Calculated properties

amorphous Al2O3 with 7.2 OH/nm², bis(acetylacetonato)dioxomolybdenum adsorbed on a full inhibitor layer of acetic acid (bound by AcOH + OH* → C2H3O2* + H2O; 5.4 per nm²), less one molecule per cell,, 1.11 nm² of surface per supercell by HSE06-D3(BJ)//r2SCAN+rVV10 (remark: not checked against measurements; one patch of a glass that a learned potential made; the reference layer relaxed to a lower form; the slab has a lower form) → molecular adsorption energy (negative if bound) -1.21 eV
a-MoO3 with 4.1 OH/nm² (Mo native oxide model), reaction Ru(tmm)(CO)3 → Ru(tmm)(CO)2* + CO (Ru(tmm)(CO)3 = tricarbonyl(trimethylenemethane)ruthenium) at a full inhibitor layer of butylphosphonic acid (bound by BuPO3H2 + OH* → PC4H10O3* + H2O; 3.4 per nm²), lateral cell area 1.46 nm², under 10 Pa of gas by transition-state theory on HSE06-D3(BJ)//r2SCAN+rVV10 (remark: not checked against measurements; from a constrained structure, not a true saddle; one patch of a glass that a learned potential made; with estimated vibrations) → log10 of the forward rate constant from the adsorbed state (s⁻¹) at 250 °C -9.9
amorphous HfO2 with 6.7 OH/nm², reaction OctPO3H2 → C8H18O3P* + H* (by O-H scission; OctPO3H2 = octylphosphonic acid), 2.39 nm² of surface per supercell by rev-vdW-DF2//r2SCAN+rVV10 (remark: not checked against measurements; one patch of a glass that a learned potential made) → reaction energy with the products still adsorbed, referenced to the separated reactants -2.55 eV
NiSi(010) (bare, space group Pnma, shortest axis b), reaction MoO2Cl2 → MoOCl2* + O* at a full inhibitor layer of aniline (bound by aniline → C6H6N* + H*; 2.7 per nm²), less one molecule per cell,, lateral cell area 1.13 nm², under 10 Pa of gas by transition-state theory on optB88-vdW//r2SCAN+rVV10 (remark: not checked against measurements; the product can fall back, so it assumes a further step that takes 1 s; the slab has a lower form; with estimated vibrations) → log10 of the site-normalized net reaction rate in s⁻¹ at 250 °C, with competing channels neglected -4.4, log10 of the site-normalized net reaction rate in s⁻¹ at 400 °C, with competing channels neglected -3.5, log10 of the site-normalized net reaction rate in s⁻¹ at 550 °C, with competing channels neglected -2.9
clean tungsten (110) surface, reaction C4H4N* + H2O → pyrrole + OH* at a full inhibitor layer of pyrrole (bound by pyrrole → C4H4N* + ½ H2; 4.7 per nm²), lateral cell area 1.48 nm², under 10 Pa of gas by transition-state theory on rev-vdW-DF2//r2SCAN+rVV10 (remark: r2SCAN+rVV10 missed its lab check on layers' densities and losses; the loss may only thin the layer) → log10 of the site-normalized net reaction rate in s⁻¹ at 150 °C, with competing channels neglected -2.7, log10 of the site-normalized net reaction rate in s⁻¹ at 250 °C, with competing channels neglected -2.1, log10 of the site-normalized net reaction rate in s⁻¹ at 350 °C, with competing channels neglected -1.7, log10 of the site-normalized net reaction rate in s⁻¹ at 450 °C, with competing channels neglected -1.4
amorphous SiO2 with 4.1 OH/nm², reaction O-H* + NiCp2 → O-Ni(C5H5)* + CpH (NiCp2 = bis(cyclopentadienyl)nickel) at a full inhibitor layer of (dimethylamino)trimethylsilane (bound by SiMe3(NMe2) + H* → SiC3H9* + C2H7N; 2.8 per nm²), lateral cell area 1.45 nm², under 10 Pa of gas by transition-state theory on r2SCAN+rVV10 (remark: not checked against measurements; one patch of a glass that a learned potential made; the slab has a lower form; with estimated vibrations) → log10 of the site-normalized net reaction rate in s⁻¹ at 150 °C, with competing channels neglected -25.8, log10 of the site-normalized net reaction rate in s⁻¹ at 250 °C, with competing channels neglected -20.9, log10 of the site-normalized net reaction rate in s⁻¹ at 350 °C, with competing channels neglected -17.5
clean copper (111) surface, reaction Ru(tmm)(CO)3 → Ru(tmm)(CO)2* + CO* (Ru(tmm)(CO)3 = tricarbonyl(trimethylenemethane)ruthenium) at a full inhibitor layer of acetylacetone (enol) (bound by Hacac → C5H7O2* + ½ H2; 2.7 per nm²), lateral cell area 1.48 nm², under 10 Pa of gas by transition-state theory on optB88-vdW//r2SCAN+rVV10 (remark: not checked against measurements; from a constrained structure, not a true saddle; the inhibitors move aside, over an unknown barrier; the top may be a constrained point on the way into the layer; with estimated vibrations) → log10 of the forward rate constant from the adsorbed state (s⁻¹) at 250 °C 2.1, log10(k_rev/s⁻¹) at 250 °C 1.9, log10 of the forward rate per site in s⁻¹ at 250 °C, ignoring the reverse reaction -7.5
hydroxylated (0001) face of hexagonal La2O3 at an areal OH density of 10.0 nm⁻², MoF6 adsorbed, lateral cell area 1.20 nm², under 10 Pa of gas by transition-state theory on ωB97M-V//r2SCAN+rVV10 (remark: not checked against measurements; includes a surface proton's move; the slab has a lower form; the surface has many forms, and lower ones may exist) → log₁₀ of the equilibrium fractional surface coverage of the undissociated molecule at 250 °C, reactions excluded 0.0
Si(100)-(2×1), with one NH2 and one H on each dimer, and every NH2 on the same side of the row, reaction Si-H* + MoO2Cl2 → Si-(MoO2Cl2·H)*, 1.18 nm² cell, gas at 10 Pa by transition-state theory on optB88-vdW//r2SCAN+rVV10 (remark: r2SCAN+rVV10 missed its lab check on sticking probabilities; an approximate top, which may be no true saddle; the product can fall back, so it assumes a further step that takes 1 s) → log10 of the site-normalized net reaction rate in s⁻¹ at 150 °C, with competing channels neglected -0.2, log10 of the site-normalized net reaction rate in s⁻¹ at 250 °C, with competing channels neglected -3.0, log10 of the site-normalized net reaction rate in s⁻¹ at 350 °C, with competing channels neglected -4.9, log10 of the site-normalized net reaction rate in s⁻¹ at 450 °C, with competing channels neglected -6.3
bare Ru(0001), reaction [C4H6O2]H* + RuO4 → [C4H6O2]ORuO2(OH)* at a full inhibitor layer of butanoic acid (bound by nPrCOOH → C4H7O2* + ½ H2; 6.3 per nm²), less one molecule per cell,, 1.57 nm² cell, gas at 10 Pa by transition-state theory on optB88-vdW//r2SCAN+rVV10 (remark: not checked against measurements; an unconfirmed saddle; the adsorbed precursor is ionized, so this holds only at about one per cell; with estimated vibrations) → log10 of the forward rate constant from the adsorbed state (s⁻¹) at 250 °C -3.6
bare WC(0001), W-terminated, MoF6 adsorbed, 0.88 nm² of surface per supercell by transition-state theory on r2SCAN+rVV10 (remark: not checked against measurements) → molecular desorption activation energy from the local Arrhenius slope at 250 °C 2.68 eV, lg(A/s⁻¹) for desorption of the undissociated molecule, T = 250 °C 15.8, log10 of the first-order rate constant for molecular desorption in s⁻¹ at 150 °C -16.1, log10 of the first-order rate constant for molecular desorption in s⁻¹ at 250 °C -10.0, log10 of the first-order rate constant for molecular desorption in s⁻¹ at 350 °C -5.9, log10 of the first-order rate constant for molecular desorption in s⁻¹ at 450 °C -2.9
wurtzite CoO(0001) with 5.7 bridging OH per nm² (a model of cobalt's native oxide), reaction [C4H10O3P]* + Ru(tmm)(CO)3 → [C4H10O3P]Ru(tmm)(CO)2* + CO (Ru(tmm)(CO)3 = tricarbonyl(trimethylenemethane)ruthenium) at a full inhibitor layer of butylphosphonic acid (bound by BuPO3H2 → PC4H10O3* + H*; 2.8 per nm²), 1.40 nm² cell, gas at 10 Pa by transition-state theory on optB88-vdW//r2SCAN+rVV10 (remark: not checked against measurements; an unconfirmed saddle; this method nearly closes the oxide's gap; with estimated vibrations) → Arrhenius activation energy E_a with the adsorbed state as initial state, T = 250 °C 1.70 eV, log10 of the forward rate constant from the adsorbed state (s⁻¹) at 250 °C -3.4, log10(k_rev/s⁻¹) at 250 °C 9.3, log10 of the reaction probability at 250 °C -13.8
bare TiN(100), Mo(CO)6 adsorbed on a full inhibitor layer of 1,3-dimethylimidazol-2-ylidene (bound by IMe → C5H7N2* + ½ H2; 3.4 per nm²), less one molecule per cell,, 1.78 nm² cell by r2SCAN+rVV10 (remark: not checked against measurements) → molecular adsorption energy (negative if bound) -1.08 eV
hydroxylated m-ZrO2(-111) surface (4.5 bridging OH/nm²), reaction Ru(tmm)(CO)3 → Ru(tmm)(CO)2* + CO (Ru(tmm)(CO)3 = tricarbonyl(trimethylenemethane)ruthenium) at a full inhibitor layer of ethanol (bound by EtOH + OH* → C2H5O* + H2O; 4.5 per nm²), lateral cell area 1.33 nm², under 10 Pa of gas by transition-state theory on r2SCAN+rVV10 (remark: not checked against measurements; a higher saddle may lie on the way; from a constrained structure, not a true saddle; the constraint may raise the top; with estimated vibrations) → log10 of the forward rate constant from the adsorbed state (s⁻¹) at 250 °C -18.3
model ruthenium native oxide, disordered RuO2 on Ru(0001), OH density 3.8 per nm², reaction MoCl5 → MoCl4* + Cl* at a full inhibitor layer of butanethiol (bound by BuSH + OH* → C4H9S* + H2O; 3.8 per nm²), less one molecule per cell,, lateral cell area 1.57 nm², under 10 Pa of gas by transition-state theory on rev-vdW-DF2//r2SCAN+rVV10 (remark: not checked against measurements; from a constrained structure, not a true saddle; its electronic state is in doubt; one patch of a glass that a learned potential made; the adsorbed precursor is ionized, so this holds only at about one per cell; the product can fall back, so it assumes a further step that takes 1 s; the reference layer relaxed to a lower form; the top may be a constrained point on the way into the layer; with estimated vibrations) → log10 of the site-normalized net reaction rate in s⁻¹ at 250 °C, with competing channels neglected -5.1, log10 of the site-normalized net reaction rate in s⁻¹ at 400 °C, with competing channels neglected -7.2, log10 of the site-normalized net reaction rate in s⁻¹ at 550 °C, with competing channels neglected -8.6
amorphous Si3N4 with 4.3 NH2 and 4.3 NH per nm², carrying the product of Ru(PhEt)(Et-chd) → Ru(PhEt)* + Et-chd, reaction Ru(PhEt)* + H2 → Ru(PhEt)(H2) (which leaves the surface, with the co-reactant's H-H bond parted), lateral cell area 1.16 nm², under 10 Pa of gas by transition-state theory on ωB97M-V//r2SCAN+rVV10 (remark: not checked against measurements; a higher saddle may lie on the way; a lower path may exist; a spin crossing wasn't calculated; a structure isn't fully relaxed; an upper limit; includes a rearrangement of the surface; its edge-sharing tetrahedra may be unusually reactive; its electronic state is in doubt; one patch of a glass that a learned potential made; the final products' energy is unknown; the precursor's own reaction is doubtful; the reference surface relaxed to a lower form; the slab has a lower form; the surface rearranged as it relaxed) → log10 of the site-normalized net reaction rate in s⁻¹ at 150 °C, with competing channels neglected -2.7, log10 of the site-normalized net reaction rate in s⁻¹ at 250 °C, with competing channels neglected -1.6, log10 of the site-normalized net reaction rate in s⁻¹ at 350 °C, with competing channels neglected -0.8, log10 of the site-normalized net reaction rate in s⁻¹ at 450 °C, with competing channels neglected -0.2